First-principles data

Q: What does r2SCAN+rVV10 give for a surface O atom (bonded to H and Si, and to Hf of the adsorbate; 0.1 Å above the adsorbate-free surface's top heavy atom) beside the adsorbed product of the step O-Hf(C5H5)(NMe2)2* + H → O-Hf(C5H5)(NMe2)* + HNMe2 (earlier: HfCp(NMe2)3 binds at O-H and loses NMe2 as HNMe2) on α-cristobalite SiO$_{2}$ (101) with silanol number α$_{OH}$ = 4.9 nm⁻² (single silanols) (coverage 0.61 per nm²) (remark: the product may have lower forms)?
A: The d(O–H) is 0.97 angstrom, the d(O–Si) is 1.67 angstrom and the O–Hf bond length to the adsorbate is 2.38 angstrom.

Task: estimate the r2SCAN+rVV10 result for a surface O atom (bonded to H and Al; level with the surface's top heavy atom; one of 7 alike) of hydroxylated α-Al2O3(0001), with 5.1 terminal OH and 5.1 bridging OH per nm².
Answer: d(O–H) 0.96 angstrom and d(O–Al) 1.70 angstrom

Task: estimate the r2SCAN+rVV10 result for a surface O atom (bonded to H and 2 Hf; 0.1 Å above the adsorbate-free surface's top heavy atom) beside reacted acetylacetone (enol) (split into C5H7O2 (on Hf) and H (on O)) on clean monoclinic HfO$_{2}$(-111) surface (coverage 0.76 per nm²) (remark: other products may be lower).
Answer: d(O–H) 0.97 angstrom, smallest bond length d(O–Hf) 2.15 angstrom and distance from O to its farthest bonded Hf neighbor 2.20 angstrom